Calculated properties

α-cristobalite SiO2(101) with 4.9 single silanols per nm², etch step (*O)3Si(CH3) + OH(g) → (*O)3Si(CH2•) + H2O(g) (OH• taking H), 1.63 nm² cell by r²SCAN+rVV10 => zero-point correction to the activation barrier (from the adsorbed state) -0.04 eV, zero-point correction to the transition-state energy (relative to the separated reactants) 0.03 eV, zero-point correction to the adsorption energy before reaction 0.07 eV, zero-point correction to the reaction energy (from the separated reactants to the separated products) -0.03 eV
iodine-passivated Ge(100)-2×1 surface with one iodine atom on each dimer atom, etch step (*Ge)2(*GeI)GeI + H2O(g) → (*Ge)2(*GeI)Ge(OH) + HI(g) (H2O replacing I), 1.28 nm² cell by r²SCAN+rVV10 => zero-point correction to the activation barrier (from the adsorbed state) -0.02 eV, zero-point correction to the transition-state energy (relative to the separated reactants) 0.04 eV, zero-point correction to the adsorption energy before reaction 0.06 eV, zero-point correction to the reaction energy (from the separated reactants to the separated products) -0.09 eV
H-passivated Si(100)-(2×1), each dimer atom bonded to one H, reaction Si-H* + MnCp2 → Si-Mn(C5H5)* + CpH (ligand exchange on a hydrogen-ended surface), 1.18 nm² cell by r²SCAN+rVV10 (remark: its electronic state is in doubt; the saddle covers only a later part of the step) => zero-point correction to the activation barrier (from the adsorbed state) -0.01 eV, zero-point correction to the transition-state energy (relative to the separated reactants) 0.06 eV
fluorinated wz-ZnO(10-10), 11.9 F nm⁻², ligand transfer F* + Al(NMe2)3 → NMe2* + AlF(NMe2)2, which hands NMe2 to a top Zn atom (originally bonded to 4 F and 1 O), 1.34 nm² cell by r²SCAN+rVV10 (remark: its electronic state is in doubt; the surface is metastable, as it has a lower form) => zero-point correction to the activation barrier (from the adsorbed state) -0.02 eV, zero-point correction to the transition-state energy (relative to the separated reactants) -0.02 eV, zero-point correction to the adsorption energy before reaction 0 eV
monoclinic HfO2(-111) hydroxylated to 2.3 terminal OH/nm² and 2.3 bridging OH/nm², reaction O-H* + SnBr4 → O-SnBr3* + HBr (first ligand exchange), 1.31 nm² cell by r²SCAN+rVV10 => zero-point correction to the activation barrier (from an intermediate) -0.13 eV, zero-point correction to the transition-state energy (relative to the separated reactants) -0.04 eV, zero-point correction to the adsorption energy before reaction 0.01 eV, zero-point correction to the reaction energy (from the separated reactants to the separated products) -0.14 eV
β-Si3N4(0001) with NH2 at 6.0 × 10¹⁴ cm⁻² and NH at 6.0 × 10¹⁴ cm⁻², reaction N-Ti(NH2)(NMe2)2* + NH3 → N-Ti(NH2)2(NMe2)* + HNMe2 (co-reactant's ligand exchange; following N-H* + Ti(NMe2)4 → N-Ti(NMe2)3* + HNMe2 and then N-Ti(NMe2)3* + NH3 → N-Ti(NH2)(NMe2)2* + HNMe2; the grafted Ti is bonded to one NH of the surface), 1.50 nm² cell by r²SCAN+rVV10 => zero-point correction to the activation barrier (from the adsorbed state) -0.11 eV, zero-point correction to the transition-state energy (relative to the separated reactants) -0.04 eV, zero-point correction to the adsorption energy before reaction 0.07 eV, zero-point correction to the reaction energy (from the separated reactants to the separated products) 0.02 eV
otherwise clean GaN(10-10) at ε∥ = +1.5%, reaction H* + H* → H2(g) (recombinative desorption) at two bonded surface atoms (Ga-H and N-H), 1.35 nm² cell by r²SCAN+rVV10 => zero-point correction to the activation barrier -0.15 eV, zero-point correction to the reaction energy (to the separated products) -0.24 eV
hydroxylated α-Al2O3(0001), with 15.3 bridging OH per nm², reaction O-H* + Al(iPr)3 → O-Al(iPr)2* + C3H8 (first ligand exchange), 1.37 nm² cell by r²SCAN+rVV10 (remark: the saddle covers only part of the step) => zero-point correction to the activation barrier (from the adsorbed state) -0.12 eV, zero-point correction to the transition-state energy (relative to the separated reactants) -0.12 eV
unpassivated hexagonal La2O3(0001), etch step *OH + *OH → *O + H2O(g) (H2O forming from OH and a neighbouring OH; once the site has reacted with 2 HBr), 1.20 nm² cell by r²SCAN+rVV10 (remark: the initial surface may have a lower form) => zero-point correction to the activation barrier -0.04 eV, zero-point correction to the reaction energy (to the separated products) -0.06 eV
clean (111) surface of nickel, etch step SF6(g) → 3 F (each on 1 Ni) + SF3 (near the surface, with no covalent bond to it), where the SF3 is held as a cation (SF6 breaking its S-F bond), 0.83 nm² cell by r²SCAN+rVV10 => zero-point correction to the activation barrier (from the adsorbed state) -0.13 eV, zero-point correction to the transition-state energy (relative to the separated reactants) -0.13 eV, zero-point correction to the adsorption energy before reaction 0 eV, zero-point correction to the reaction energy (from the separated reactants to the product) -0.18 eV
clean In-adatom InN(000-1)-(2×2) surface, reaction Ga(CH3)3(g) → Ga(CH3)2* + CH3* (dissociative adsorption; Ga(CH3)2 goes to the N rest atom and CH3 to the In adatom) at an adatom and the nearest rest atom (bare In and bare N), 1.30 nm² cell by r²SCAN+rVV10 => zero-point correction to the activation barrier (from the adsorbed state) -0.01 eV, zero-point correction to the transition-state energy (relative to the separated reactants) 0.00 eV, zero-point correction to the adsorption energy before reaction 0.00 eV, zero-point correction to the reaction energy (from the separated reactants to the product) 0.02 eV
otherwise clean AlN(10-10) surface, reaction Al(CH3)3(g) + NH2* → NH(Al(CH3)2)* + CH4(g) (exchange with a surface group; the two bonds swap partners) at a surface Al atom, a neighbouring N bears H, 1.23 nm² cell by r²SCAN+rVV10 => zero-point correction to the activation barrier (from the adsorbed state) -0.14 eV, zero-point correction to the transition-state energy (relative to the separated reactants) 0.00 eV, zero-point correction to the adsorption energy before reaction 0.14 eV, zero-point correction to the reaction energy (from the separated reactants to the separated products) 0.04 eV